Simulation summary

Formula; Space group; System; Functional; Calculated band gap [eV]
CsRbSnF6; P3m1; +2% biaxial strain in the (10-10) plane; GW (G₀W₀@PBE); 9.28